## α-cristobalite SiO2(101) surface with 4.9 Si-H groups per nm², reaction Si-H* + aniline → Si-NHPh* + H2, 1.63 nm² surface unit cell, gas-phase pressure of 10 Pa
transition-state theory on r2SCAN+rVV10 results
remark: not checked against measurements
log10 of the prefactor of desorption of the gaseous product in s⁻¹ (250 °C): 11.7
log10 of the rate constant of desorption of the gaseous product in s⁻¹ (250 °C): 12.1

## H-terminated Si0.5Ge0.5(100)-(2×1) (one H per dimer atom), reaction Si-H* + aniline → Si-NHPh* + H2, 1.22 nm² surface unit cell, gas-phase pressure of 10 Pa
transition-state theory on r2SCAN+rVV10 results
remark: not checked against measurements; one random arrangement of the alloy
log10 of the prefactor of desorption of the gaseous product in s⁻¹ (250 °C): 12.6
log10 of the rate constant of desorption of the gaseous product in s⁻¹ (250 °C): 13.0